* ZrTi$_3$Si$_4$ (space group Pmm2, No. 25): GGA-PBE mean density of states in a window of roughly ±0.2 eV centred on E$_F$ 0.494 states/eV per atom
* Ga$_2$Al$_2$N$_3$As (space group P3m1, No. 156), lattice parameters set to Ga$_2$Al$_2$N$_3$P values: GGA-PBEsol mean density of states in a window of roughly ±0.2 eV centred on E$_F$ 0.159 states/eV per atom
* Ru$_2$CTe (space group Pmn2$_1$, No. 31), under biaxial strain of +1.6% in the (001) plane, other dimensions fixed: GGA-PBE mean density of states in a window of roughly ±0.2 eV centred on E$_F$ 0.624 states/eV per atom, strain energy E$_s$ 8.882 meV/atom, direction-averaged in-plane stress σ$_{ip}$ (positive for tension) 5.412 GPa
* Sr2MnVO6 (space group Pmm2), on the lattice of Ba2MnVO6: GGA-PBE mean density of states in a window of roughly ±0.2 eV centred on E$_F$ 0.204 states/eV per atom, spin polarization near E$_F$ 14.56 %, largest single-site spin moment (m$_{max}$) 3.292 μB
* Ge (space group Ia-3), at 4 GPa: GGA-PBEsol mean density of states in a window of roughly ±0.2 eV centred on E$_F$ 0.192 states/eV per atom
* Sr$_2$ZrRuO$_6$ (space group I4/m, No. 87), +2% uniaxial strain parallel to [001]: GGA-PBE mean density of states in a window of roughly ±0.2 eV centred on E$_F$ 0.279 states/eV per atom, spin polarization near E$_F$ -99.07 %, largest single-site spin moment (m$_{max}$) 1.409 μB, strain energy E$_s$ 4.240 meV/atom, uniaxial stress σ (positive in tension) 4.995 GPa
* CoNiSi (space group Amm2, No. 38), lattice parameters set to PtNiSi values: GGA-PBEsol mean density of states in a window of roughly ±0.2 eV centred on E$_F$ 0.969 states/eV per atom, spin polarization near E$_F$ -56.83 %, largest single-site spin moment (m$_{max}$) 1.339 μB
* CuIrNiAl (space group R3m, No. 160): r2SCAN meta-GGA mean density of states in a window of roughly ±0.2 eV centred on E$_F$ 0.695 states/eV per atom